Formula  Space group  Method  N(E$_{F}$) including spin-orbit coupling [per eV per atom]
Hg3NbF6  P-31m  r²SCAN+rVV10  0.09
rhombohedral Cs$_{2}$PaU$_{3}$O$_{12}$  R$\bar{3}$m  r2SCAN meta-GGA  0.51